{"compound": "GeSe", "system": "freestanding sheet", "method": "WC", "remark": "doubtful", "electron affinity [eV]": 3.8}
{"compound": "Al6WTi", "space_group": "C2/m", "system": "[010] axis strained uniaxially by -1.5%", "method": "EAM (force field)", "energy relative to the unstrained cell [meV/atom]": 0.582, "uniaxial stress, positive in tension [GPa]": -0.753}